{"formula": "amorphous SiO2 surface bearing 4.1 OH groups per nm²", "case": "reaction O-Si(nPr)Cl2* + H2O → O-Si(nPr)Cl(OH)* + HCl (co-reactant's ligand exchange; following O-H* + Si(nPr)Cl3 → O-Si(nPr)Cl2* + HCl; the grafted Si is bonded to one O of the surface), 1.45 nm² surface cell", "xc": "ωB97M-V//r2SCAN+rVV10 with a CCSD(T) cluster correction", "remark": "r2SCAN+rVV10 missed its lab check on barriers; a lower path may exist; one patch of a glass that a learned potential made", "Ea from the adsorbed state [eV]": 0.91, "ΔETS with reactants at infinite separation as reference [eV]": 0.40, "backward barrier from the adsorbed products [eV]": 0.77}
{"formula": "Si₂N dangling-bond center near the Si(001)–Si4O5N2 interface after H addition", "case": "3.7 angstroms inside the Si4O5N2 (amorphous) from interface 2", "xc": "DFT-r2SCAN", "remark": "one site in one model; a lower structure may be missing; not checked against measurements", "binding energy (positive if bound) relative to interstitial H 4.3 Å into the amorphous Si4O5N2 (Fermi level at the VBM of Si) [eV]": 3.47, "binding energy (positive if bound) relative to interstitial H 4.3 Å into the amorphous Si4O5N2 (Fermi level at mid-gap of Si) [eV]": 3.27, "binding energy (positive if bound) relative to interstitial H 4.3 Å into the amorphous Si4O5N2 (Fermi level at the CBM of Si) [eV]": 2.51}
{"formula": "non-crystalline Al2O3 layer over a non-crystalline In3GaZn2O8 underlayer", "case": "Al atom (bonded to 4 O at 1.74 to 1.88 Å; 2.7 Å from the defect's centre; 5.0 Å into the amorphous Al2O3 from the interface) at an O vacancy with added N (charge +1; 5.2 Å into the amorphous Al2O3 from the interface) in a stack", "xc": "r2SCAN ΔSCF on HSE06 geometries", "remark": "atoms' shifts narrowly missed their lab check; one small model of the interface; includes a wider rearrangement of the stack; the frozen core made Al's shifts 12% off in test molecules", "Al 2p core-level shift relative to the same atom in the defect-free structure [eV]": 0.49}
{"formula": "Si(100)-2×1:H, with a single H on every dimer atom", "case": "reaction Si-H* + PH2(tBu) → Si-PH(tBu)* + H2 (PH2(tBu) = (tert-butyl)phosphine), 1.18 nm² supercell", "xc": "ωB97M-V//r2SCAN+rVV10", "remark": "not checked against measurements", "reaction energy from the separated reactants to the separated products [eV]": -0.33}
{"formula": "CF3C(O)2CHC(O)CF(O)O* → CF3C(O)2CHCO* + OCFO* on Cu(111)", "xc": "r2SCAN+rVV10//rev-vdW-DF2", "remark": "not checked against measurements", "reaction energy with each species adsorbed separately [eV]": -0.74}
{"formula": "t-HfO2 (001) slab in vacuum (P42/nmc, 2 cation layers)", "case": "indices referred to a 3.6 × 3.6 × 5.2 Å cell, in-plane lattice parameters optimized, as-cut areas used, clean surfaces, symmetry-constrained", "xc": "one-shot HSE06 on r2SCAN+rVV10 orbitals and geometries", "remark": "not checked against measurements; keeps its phase only while its symmetry is held", "E_surf (mean of both faces) [J m⁻²]": 0.59, "E − E(bulk monoclinic P21/c) [meV per cation]": 626.6}
{"formula": "c-boron monophosphide", "case": "B-site Hf, 1E20 defects/cm3 of charge +1, Hf relaxes away from the ideal site, phonon scattering by carriers not included", "xc": "r2SCAN + T-matrix and Boltzmann transport", "remark": "this method missed its lab check on dopants that give free carriers", "mean phonon relaxation rate due to defect scattering at 1.5 THz [ns⁻¹]": 1.8, "mean phonon relaxation rate due to defect scattering at 2 THz [ns⁻¹]": 10, "mean phonon relaxation rate due to defect scattering at 3 THz [ns⁻¹]": 520, "mean phonon relaxation rate due to defect scattering at 4 THz [ns⁻¹]": 170, "mean phonon relaxation rate due to defect scattering at 6 THz [ns⁻¹]": 110, "mean phonon relaxation rate due to defect scattering at 8 THz [ns⁻¹]": 170}
{"formula": "a-Al2O3 with an OH site density of 7.2 sites/nm²", "case": "reaction O-H* + WCl5 → O-WCl4* + HCl at a full inhibitor layer of (dimethylamino)trimethylsilane (bound by SiMe3(NMe2) + H* → SiC3H9* + C2H7N; 2.7 per nm²), less one molecule per cell,, cell footprint 1.11 nm², gas pressure set to 10 Pa", "xc": "transition-state theory on r2SCAN+rVV10", "remark": "not checked against measurements; an unconfirmed saddle; one patch of a glass that a learned potential made; the slab has a lower form; with estimated vibrations", "Arrhenius activation energy of the reaction from the adsorbed state at 400 °C [eV]": 0.30, "log10 of the first-order pre-exponential factor for reaction of the adsorbed species in s⁻¹ at 400 °C": 13.8, "common logarithm of the forward reaction rate coefficient (per second, from the adsorbed state) at 400 °C": 11.6, "log10 of the rate constant of the reverse reaction in s⁻¹ at 400 °C": 8.5, "log10 of the probability of reaction per gas-surface collision at 400 °C": 0.0}